DFT results

Crystal, Symmetry, Case, Theory, Mean atomic volume [Å3/atom]
Ag2 Ni1 Sn1, P4/nmm, -, r²SCAN, 16.6
TiTa2NbN4, R3m, at 4 GPa, PBE, 10.4